{"formula": "Zr2VFe3", "sg": "R-3m, rhombohedral", "xc": "DFT (LDA)", "remark": "doubtful: it relaxed to a cell whose proportions differ from the given one's by over 8%", "volume [Å³/atom]": 14}
{"formula": "BaCaSnF8", "sg": "Cm, monoclinic", "xc": "DFT-r2SCAN", "density [g/cm³]": 4.229, "mean distance to the nearest neighbour [Å]": 2.102, "lattice constant a [Å]": 10.26, "lattice constant b [Å]": 7.745, "lattice constant c [Å]": 4.707, "β of the conventional cell [°]": 109.8}
{"formula": "Ta2S5", "sg": "C2/m", "xc": "DFT-PBEsol", "bulk modulus [GPa]": 34}
{"formula": "Hf3N", "sg": "P6322, hexagonal", "xc": "PET-OMat-S (machine-learned potential)", "shear modulus (Hill average) [GPa]": 74.01, "Young's modulus (Hill average) [GPa]": 188.7, "elastic constant C11 [GPa]": 227.0, "elastic constant C12 [GPa]": 102.5, "elastic constant C13 [GPa]": 84.71, "elastic constant C33 [GPa]": 259.8}